{"formula": "gallium nitride", "case": "interstitial F complexed with Mn on the Ga site (F_i–Mn_Ga), charge +2, spin 1/2, about Cs symmetry, nucleus: Ga with 4 N at 1.90 to 2.03 Å, 3.51 Å from the atom with the most spin", "xc": "DD-PBE0 on HSE06 geometries", "remark": "may be spin-contaminated; the isotropic part lacks core polarization", "isotropic ⁶⁹Ga hyperfine coupling a [MHz]": 33.8, "axial ⁶⁹Ga hyperfine coupling b (A∥ = a + 2b) [MHz]": -1.54}